First-principles data

crystal, space group, case, method, remark, result
HgV6Ge, "Pm-3, #200", "neutral antisite Hg on the Ge sublattice (Hg(Ge)), 32-atom cell, chemical potentials of the pure elements", PBEsol, -, formation energy E_f 1.65 eV
Zn4CdMgO6, "P1, #1", "Mn substitutional on Zn (Mn(Zn)) (site 4 of 4), site fraction 1/8", PBEsol, -, substitution energy E_sub 0.47 eV
BiSb3SeTe5, "Cm, #8", "neutral Sb vacancy defect (Vac(Sb)) (site 3 of 3), cell size N_atoms = 30", PBE+D3(BJ), -, mean radial displacement of the defect's first coordination shell (positive outward) -0.039 Å; maximum atomic displacement in the host lattice 0.125 Å
Janus PtSSe, "P3m1, #156", "nanosheet, thickness of 2 layers", PBE+D3(BJ), -, cleavage energy Ecl 0.71 J m-2
natisite-type TiLi2GeO5, -, -, PBEsol, -, volume per atom 10.7 Å³ per atom
NiPdGeSi(110) slab, "Pmm2, #25", 4.6 Å thick film, r2SCAN, doubtful: it includes the strain energy of another functional's geometry, surface energy σ 0.79 J m-2
ZrHf2Se6, "P-31m, #162", "nanosheet, 1 monolayer", SevenNet-l3i5+D3(BJ) (machine-learned potential), -, cleavage energy Ecl 0.42 J m-2
MgZnCdHgSe4, Pm, -, LDA, -, electron band mass 0.07 mₑ
Hf5Al2C3, R-3m, -, vdW-DF, -, D(E) averaged from about 0.4 eV below to about 0.4 eV above EF 0.283 states/eV per atom
SnPbSe2(100) slab, "P4/nmm, #129", 8.7 Å thick film, LDA, -, ionization potential (IP) 4.75 eV
ZnMg3O4, "P3m1, #156", -, rigid-ion Morse (force field), -, volume per atom 12.0 Å³ per atom
MoSeTe, P-3m1, -, PBE+D2, doubtful: it includes the strain energy of another functional's geometry, formation energy from the elements -0.41 eV/atom